r2SCAN+SOC gives a neutral lanthanum-site vacancy (V_La) (12-fold site) in Pt4La3Ge4 (space group Immm) (33-atom cell) a DOS near EF (about ±0.4 eV) of 0.618 states/eV per atom.

r2SCAN gives a (100) slab of SnPb4S5 (space group C2/m) (12.0 Å film) an ionization energy of 4.81 eV.

PBEsol gives a neutral Zr vacancy (next to 1 Hf, 12 Zn and 3 Zr) in HfZr3Zn8 (space group P3m1) (36-atom cell) a DOS near EF (about ±0.4 eV) of 0.853 states/eV per atom.

PBEsol predicts that a (101) slab of MnKCl3 (space group P4/mbm) (8.1 Å film) (remark: not the ground state) has an ionization energy of 6.19 eV.

MACE-MPA-0 (machine-learned potential) gives TlAuS2 (space group P4/mbm) a formation energy from the elements of -0.18 eV/atom.

LDA gives Bi substituting for S (site 3 of 4) in RbNbS3 (space group Cm) (1 in 18) a total spin magnetic moment of the cell of 1 Bohr magnetons and a largest on-site spin moment of 0.506 Bohr magnetons.

GAM predicts that SnTiHfSe6 (space group Cm) (remark: doubtful: it includes the strain energy of another functional's geometry) has a formation energy from the elements of -0.51 eV/atom.

DD-r2SCANH predicts that a neutral yttrium-site vacancy (V_Y) (next to 6 Se) in Tl2Y2SSe3 (space group P3m1) (32-atom cell) has a calculated largest eigenvalue gap in the neighborhood of the Fermi level of 1.363 eV and a largest on-site spin moment of 0.156 Bohr magnetons.

r2SCAN gives a neutral P vacancy in Ba2ScP2 (space group C2/c) (30-atom cell, from the pure elements) a formation energy E_f of 4.38 eV.

r2SCAN+rVV10 gives PdGeS2Se (space group C2/m) an a-axis lattice constant of 14.32 Å, a cell length b of 3.503 Å, a unit cell dimension c of 9.363 Å, a calculated density of 4.777 g/cm³, a mean nearest-neighbour distance of 2.284 Å and an angle between the a and c axes of the conventional cell of 107.5 °.

MACE-MPA-0 (machine-learned potential) gives a neutral oxygen-site vacancy (V_O) (site 1 of 2) in HfY2MgO6 (space group R3) (40-atom cell, from the pure elements) a formation energy E_f of 6.07 eV.

HSE06 predicts that a (010) slab of BiMnCuSe3 (space group P2_1/m) (3.9 Å film) (remark: not the ground state; doubtful: it includes the strain energy of another functional's geometry) has a surface energy γ of 0.14 J m⁻².

PBEsol gives MoVB2 (space group Pmc2_1) a volume of 9.6 Å³/atom.

r2SCAN+D3(BJ)-ATM predicts that a (010) slab of CdAg2SiSSe3 (space group Cm) (12.2 Å film) has a surface energy γ of 0.52 J m⁻².

LDA predicts that a boron-for-silicon substitution (B_Si) (3-fold site) in GeSi2C3 (space group Cm) (1 in 12) has a calculated largest eigenvalue gap in the neighborhood of the Fermi level of 0.261 eV and a calculated occupied-unoccupied gap of 0.000 eV.

HSE06 predicts that a rhodium-for-strontium substitution (Rh_Sr) in cubic perovskite SrSiO3 (1 in 8) has a calculated largest eigenvalue gap in the neighborhood of the Fermi level of 2.904 eV, a calculated occupied-unoccupied gap of 2.904 eV, a total spin magnetic moment of the cell of 3 Bohr magnetons and a largest on-site spin moment of 2.500 Bohr magnetons.

r2SCAN gives a neutral cadmium-site vacancy (V_Cd) (site 4 of 6) in Zn2Cd6SSe7 (space group P3m1) (48-atom cell, from the pure elements) a formation energy E_f of 3.63 eV.

MACE-MPA-0 (machine-learned potential) gives a neutral Y vacancy (next to 4 Pt and 8 Si) in Y2PtSi3 (space group Fmmm) (24-atom cell, from the pure elements) a formation energy E_f of 4.17 eV.

PBEsol predicts that neutral antimony on the magnesium site (Sb_Mg) in MgCaSb2 (space group Pmmn) (32-atom cell) has a mean radial displacement of the defect's first coordination shell (positive outward) of 0.108 Å and a largest displacement of a host atom of 0.219 Å.

PBEsol gives the (10-10) surface of NbV2 (space group P63/mmc) (4.4 Å film) an electron work function of 4.20 eV.

MACE-MPA-0+D3(BJ) (machine-learned potential) predicts that Bi3SbGe2O10 (space group P1) has a volume of 14.6 Å³/atom.

In the lab, GaAgSe2 (I-42d) shows a bulk modulus of 59.8 GPa (chalcopyrite). PBEsol predicts that chalcopyrite GaAgSe2 has a bulk elastic modulus of 62 GPa.

r2SCAN gives a neutral tin-site vacancy (V_Sn) (site 1 of 2) in Sn4CoSc (space group Fmmm) (24-atom cell) a mean radial displacement of the defect's first coordination shell (positive outward) of 0.104 Å and a largest displacement of a host atom of 0.347 Å.

r2SCAN predicts that a germanium-for-gallium substitution (Ge_Ga) in Ga2InZr2 (space group P4/mbm) (1 in 12) has an a-axis lattice constant of 6.962 Å, a unit cell dimension c of 3.991 Å, an average distance from the impurity site to its closest neighbour of 2.439 Å and a lattice volume change on a per-atom basis of -0.015 %.